Simulation summary

Q: What does DFT-r2SCAN give for the gold aluminum sulfide AuAlS₂ (C2/c)?
A: The a-axis lattice constant is 14.51 Å, the lattice constant b is 3.554 Å, the c-axis lattice parameter is 6.157 Å, the mass per unit volume is 6.309 g/cc, the average distance from each atom to its closest neighbor is 2.338 Å and the lattice parameter β (conventional cell) is 107.2 °.

Task: estimate the DFT-PBEsol result for the vanadium molybdenum nitride V₅MoN₆ (P6̄2m).
Answer: bulk modulus B 366 GPa

Task: estimate the DFT (LDA) result for the niobium tin sulfide NbSn₃S₈ (P3̄m1) (pressure: 2 GPa).
Answer: mean atomic volume 20.2 A^3/atom

Q: What does DFT-r2SCAN give for ordered Zr₀.₅Ti₀.₅As (P6̄m2)?
A: The DOS within ~0.2 eV of EF is 0.400 states/eV per atom.

Task: estimate the revTPSS result for the gallium tantalum oxide GaTaO₄ (Cmmm).
Answer: direction-averaged hole mass mh (harmonic mean) 1.727 m_0

Q: What does DFT-r2SCAN give for wurtzite-stannite CdCu₂SiS₄ (pressure: 10 GPa)?
A: The lowest zone-center optical phonon frequency (negative if imaginary) is 37.64 cm^-1, the average high-frequency dielectric constant is 6.875 and the n∞ (orientational average) is 2.622.

Task: estimate the HSEsol result for ordered BaIn₀.₅Ga₁.₅ (Cm).
Answer: computed band gap Eg 0.00 eV

Q: What does DFT-r2SCAN give for the potassium gallium aluminum oxide K₂GaAlO₄ (P2/m) (remark: without LO-TO splitting)?
A: The highest optical phonon frequency at Γ is 595 cm^-1.

Q: What does PET-OMat-S (machine-learned potential) give for intermetallic Mg₄AuTl (I422)?
A: The E_form is -0.15 eV atom⁻¹.

Task: estimate the HSE12s result for RuSr₂BO₆ (Fm3̄m) (remark: not the ground state).
Answer: mean atomic volume 10.1 A^3/atom

Q: What does DFT-r2SCAN give for intermetallic SrZn₂Ga₃ (P6/mmm)?
A: The DOS within ~0.2 eV of EF is 0.318 states/eV per atom, the orientationally averaged unscreened plasma frequency is 7.301 eV, the basal-plane Drude plasma energy ħω_p is 7.295 eV, the ħω_p,c is 7.314 eV, the orientation-averaged ρλ product is 10.48 10⁻¹⁶ Ω m² and the product of resistivity and electron mean free path in the ab plane is 10.38 10⁻¹⁶ Ω m².

Task: estimate the DFT (LDA) result for the tin indium oxide Sn₃InO (Pm3̄m).
Answer: DOS within ~0.2 eV of EF 0.395 states/eV per atom